Computed values

crystal	symmetry	case	functional	remark	result
B2 AlPt	-	-	DFT-LDA	-	near-Fermi-level density of states (DOS, window half-width ≈ 0.4 eV) 0.339 states/eV per atom
Ga2Ta3Zr(110) surface	Fmm2, no. 42	4.5 Å film	BEEF-vdW	doubtful: it includes the strain energy of another functional's geometry	surface energy γ 2.00 J/m^2
BaCaN4	C2	-	DFT (PBEsol)	-	near-Fermi-level density of states (DOS, window half-width ≈ 0.4 eV) 0.461 states/eV per atom
BiS2	C2/m, no. 12	Te substitutional on Bi (site 1 of 2), 1 in 12	HSE06+D3(BJ)	doubtful: it includes the strain energy of another functional's geometry	ΔE_sub 2.20 eV
Ga9NAs8	P31m, no. 157	neutral interstitial H atom, 36-atom cell, from the pure elements	r2SCAN meta-GGA	-	formation enthalpy 0.53 eV
SnHfS2Se2	P2/m, no. 10	-	rev-vdW-DF2	-	calculated energy band gap 0.00 eV
Pb2ScLiO6	R3, no. 146	In substitutional on Pb (site 1 of 2), 7.14% In	r2SCAN meta-GGA	-	calculated largest E_g near the Fermi energy 1.448 eV; calculated energy gap between occupied and unoccupied states 0.000 eV
Zr3Se4Te2	-	neutral missing Se atom (site 1 of 2) in a sheet, 27-atom cell	DFT (PBEsol)	-	work function φ 4.83 eV